First-principles data

Crystal; Case; Theory; Remark; Mean initial-state chemical shift in O 1s binding energy with respect to the same sites in the defect-free host [eV]
amorphous Ga-Zn-O with Ga:Zn = 5:1; "13 O atoms (those within 4 Å of the defect) at an O vacancy (charge +2; the missing O was bonded to 3 Ga; nearest metals Ga at 1.8 Å, Ga at 1.9 Å, Ga at 2.6 Å, Ga at 3.2 Å and Ga at 3.3 Å)"; r2SCAN; "not checked against measurements; a learned potential made the glass; includes a lasting rearrangement of the glass; without the cell's charged background, about 0.2 eV higher per unit of positive charge"; 0.10